Simulation summary

La3RuIn (Cmcm, orthorhombic)
functional: r2SCAN meta-GGA
shear modulus: 14 GPa
E-modulus: 39 GPa

YHfN2 (R-3m, rhombohedral)
functional: r2SCAN meta-GGA
total magnetic moment per atom: 0.00 μB per atom